Computed values

- tetragonal CGa2LaMo2 (P4/mmm, #123): PBEsol+DMFT largest lasting moment of a d shell in the paramagnet 0.184 μB, largest instantaneous moment of a d shell 1.762 μB, mass enhancement of the quasiparticles 1.159
- tetragonal Co2Si2Y (I4/mmm, #139), constrained to the YAu2Si2 lattice: PBEsol+DMFT largest lasting moment of a d shell in the paramagnet 0.414 μB, largest instantaneous moment of a d shell 1.435 μB, mass enhancement of the quasiparticles 1.676
- trigonal As2Co2Ta (P-3m1, #164), constrained to the TaCo2P2 lattice: PBEsol+DMFT largest lasting moment of a d shell in the paramagnet 0.081 μB, largest instantaneous moment of a d shell 1.335 μB, mass enhancement of the quasiparticles 1.204
- orthorhombic CdGa3Rh2 (Fmmm, #69): PBEsol+DMFT largest lasting moment of a d shell in the paramagnet 0.029 μB, largest instantaneous moment of a d shell 1.143 μB, mass enhancement of the quasiparticles 1.050
- orthorhombic CoRe2Sn3 (Cmmm, #65): PBEsol+DMFT largest lasting moment of a d shell in the paramagnet 0.404 μB, largest instantaneous moment of a d shell 1.426 μB, mass enhancement of the quasiparticles 1.314
- monoclinic Ir3Sc2Ti (P2/m, #10): PBEsol+DMFT largest lasting moment of a d shell in the paramagnet 0.092 μB, largest instantaneous moment of a d shell 1.558 μB, mass enhancement of the quasiparticles 1.055
- monoclinic As2Fe2O7 (C2/m, #12), constrained to the Fe2P2O7 lattice: PBEsol+DMFT largest lasting moment of a d shell in the paramagnet 3.829 μB, largest instantaneous moment of a d shell 3.854 μB
- tetragonal Cu3RhTi4 (P4mm, #99): PBEsol+DMFT largest lasting moment of a d shell in the paramagnet 0.142 μB, largest instantaneous moment of a d shell 1.669 μB, mass enhancement of the quasiparticles 1.144